DFT results

Within r2SCAN+rVV10, a-Ge39Sb19Te22Se20 (remark: a learned potential made the glass; its conductivities tend to be high) is found to have a Cahill-Pohl minimum thermal conductivity at 300 K of 0.32 W/(m K), a Cahill-Pohl minimum thermal conductivity at high temperature of 0.33 W/(m K), a longitudinal speed of sound of 2.70 km/s and a transverse speed of sound of 1.49 km/s. Within r2SCAN+D3, amorphous As32Ga15Se53 (remark: a learned potential made the glass) is found to have a formation energy of -0.215 eV/atom.